Simulation summary

We ran DD-PBE0 on HSE06 geometries on an oxygen divacancy (V_O–V_O) in monoclinic hafnium(IV) oxide in P21/c (charge -3, spin 1/2, on the O site with 4 Hf at a mean 2.20 Å and the O site with 4 Hf at a mean 2.20 Å, about Ci symmetry, nucleus: Hf with 6 O at 2.06 to 2.28 Å, 3.36 Å from the atom with the most spin, mean of 2 alike) (remark: hardly checked against measurements for such a metal; the orbital term is left out, and may be large; the isotropic part lacks core polarization) and found that its isotropic hyperfine coupling constant of ¹⁷⁷Hf is 34.3 MHz and its ¹⁷⁷Hf dipolar HFC A_dip (A∥ = A_iso + 2A_dip) is 2.54 MHz.

We ran r²SCAN on HSE06 geometries on a vacancy of O in HfZrO4 in Pc (polar orthorhombic phase, Hf and Zr in alternate (001) planes, charge +1, spin 1/2, on the O site with 1 Hf and 2 Zr at a mean 2.11 Å, about C1 symmetry, nucleus: Hf with 7 O at 2.04 to 2.27 Å, 6.48 Å from the atom with the most spin) (remark: the isotropic part lacks core polarization) and found that its isotropic hyperfine coupling constant of ¹⁷⁷Hf is 15.2 MHz and its ¹⁷⁷Hf dipolar HFC A_dip (A∥ = A_iso + 2A_dip) is 0.48 MHz.

We ran r²SCAN on HSE06 geometries on an oxygen–silicon divacancy (V_O–V_Si) in hafnium(IV) silicate (HfSiO4) in I41/amd (charge -3, spin 1/2, about Cs symmetry, nucleus: Hf with 7 O at 2.12 to 2.27 Å, with the most spin) (remark: hardly checked against measurements for such a metal; the orbital term is left out, and may be large; the isotropic part lacks core polarization) and found that its isotropic hyperfine coupling constant of ¹⁷⁷Hf is 286 MHz and its ¹⁷⁷Hf dipolar HFC A_dip (A∥ = A_iso + 2A_dip) is 15.8 MHz.